Computed values

We ran transition-state theory on r2SCAN+rVV10 on the reaction O-As(NMe2)2* + H2O → O-As(NMe2)(OH)* + HNMe2 (co-reactant's ligand exchange; following O-H* + As(NMe2)3 → O-As(NMe2)2* + HNMe2; the grafted As is bonded to one O of the surface) on α-cristobalite SiO2(101) with 4.9 single silanols per nm² (1.63 nm² cell) (remark: this method missed its lab check on barriers) and found that its log10 of the rate of crossing the barrier in s⁻¹ (from the gas at 1 Torr, per free site, 100 °C) is -1.8, its log10 of the rate of crossing the barrier in s⁻¹ (from the gas at 1 Torr, per free site, 200 °C) is -1.0, its log10 of the rate of crossing the barrier in s⁻¹ (from the gas at 1 Torr, per free site, 300 °C) is -0.5, its log10 of the rate of crossing the barrier in s⁻¹ (from the gas at 1 Torr, per free site, 400 °C) is -0.1, its log10 of the rate constant of crossing the barrier in s⁻¹ (from the adsorbed state, 100 °C) is -1.2 and its log10 of the rate constant of crossing the barrier in s⁻¹ (from the adsorbed state, 200 °C) is 1.7.